Computed values

Calculations on trimethyl(pyrrolidino)silane adsorbed on bare θ-TaN(0001), ending in Ta (coverage 1.12 per nm², intact) with vdW-DF2 (remark: the same calculation in r2SCAN+rVV10 missed its lab check; the surface is metastable, as it has a lower form; at best metastable, as a reacted form is lower in r2SCAN+rVV10) yield a ΔE_ads (negative means binding) of -0.64 eV. With r²SCAN+rVV10, we obtain for SiH2(NMe2)2 adsorbed on α-cristobalite SiO2(101) with 4.9 single silanols per nm² (coverage 0.61 per nm², intact) (remark: this method missed its lab check) a ΔE_ads (negative means binding) of -0.93 eV. Calculations on SiMe3Cl adsorbed on bare β-Si3N4(0001) (coverage 0.67 per nm², intact) with ωB97M-V//r²SCAN+rVV10 (remark: not checked against measurements; the surface is metastable, as it has a lower form; at best metastable, as a reacted form is lower in r2SCAN+rVV10) yield a ΔE_ads (negative means binding) of -1.36 eV. Calculations on CoCp(CO)2 adsorbed on Si(100)-(2×1), with one H on each dimer atom (coverage 0.85 per nm², intact) with ωB97M-V//r²SCAN+rVV10 (remark: not checked against measurements) yield a ΔE_ads (negative means binding) of -0.50 eV.